DFT results

rev-vdW-DF2 run on C3S2 (space group Cmce), +1.5% shear strain between [100] and [010] finished: E_strain = 0.041 meV/atom, shear stress = 0.045 GPa
DFT (PBEsol) run on Ga2Al2BAs5 (space group R3m), -3.6% uniaxial strain along [0001] finished: E_strain = 12.98 meV/atom, axial stress under uniaxial loading (tensile positive) = -5.433 GPa
MACE-MPA-0 (machine-learned potential) run on ZnCu2Si2 (space group C2/m, No. 12), +2% biaxial strain in the (001) plane, other dimensions held finished: E_strain = 7.668 meV/atom, avg. in-plane stress (+ = tension) = 3.876 GPa
r2SCAN meta-GGA run on Ba2SrAl2SnO9 (space group P-3m1), +1.5% biaxial strain in the (0001) plane finished: E_strain = 5.027 meV/atom, avg. in-plane stress (+ = tension) = 4.600 GPa